First-principles data

## 2H-WTe2, sheet, 2 layers thick
rVV10 results
cleavage energy: 0.48 J/m²